r²SCAN + SOC gives holes in BaNi₂P₄ [Immm, #71] (remark: The undoped crystal's own electrons and holes change the coefficient by 10 μV/K or more up to 10²¹ per cm³ at 300 K, up to 10²¹ at 600 K and up to 10²¹ at 900 K, and the second set's often at heavier doping and lower temperature too. Those values hang on the overlap, and on giving electrons and holes the same relaxation time. r2SCAN can close a real gap. HSE06 gives these bands no gap) a peak relaxation-time-normalized power factor at room temperature of 1.1 ×10¹⁰ W/(m K² s), a peak relaxation-time-normalized power factor at 600 K of 4.5 ×10¹⁰ W/(m K² s) and a peak relaxation-time-normalized power factor at 900 K of 8.1 ×10¹⁰ W/(m K² s). HSE06 + SOC gives electrons in CuGaSiSe4 [I-4] a maximum PF/τ at room temperature with a Seebeck coefficient of at least 100 μV/K in magnitude of 2.2 ×10¹⁰ W/(m K² s) and a maximum PF/τ at 600 K with a Seebeck coefficient of at least 100 μV/K in magnitude of 20 ×10¹⁰ W/(m K² s).